DFT results

| crystal | system | functional | remark | shortest Hf-O bond distance [Å] | maximum Hf–O bond length [Å] | shortest Hf-F bond distance [Å] | maximum Hf–F bond length [Å] | r(Hf_surf–F_ads) [Å] |
|---|---|---|---|---|---|---|---|---|
| fluorinated monoclinic HfO2(-111), with 18.3 F per nm² | surface Hf atom (bonded to 3 O and 4 F, and to F of the adsorbate; 2.2 Å below the adsorbate-free surface's top heavy atom) beside intact adsorbed SiF4, coverage 0.76 per nm² | r2SCAN+rVV10 | the surface is metastable, as it has a lower form | 1.96 | 2.25 | 2.03 | 2.36 | 2.64 |